Calculated properties

When one Cl2 molecule in regular-density glassy SiO2 (structure created by bond switching) (at one cell's bottleneck, in a ring of 7 Si and 7 O atoms, centred 2.54 Å from the nearest atom of the undisturbed glass, closest contact Cl to O 2.61 Å, at the transition state) is calculated with r²SCAN+rVV10 (remark: the glass is a bond-switching model), the QTAIM charge of the molecule is 0.01 e, the molecular bond length d is 1.970 Å, the largest single-atom displacement of the glass network is 0.43 Å and the host strain energy is 0.57 eV.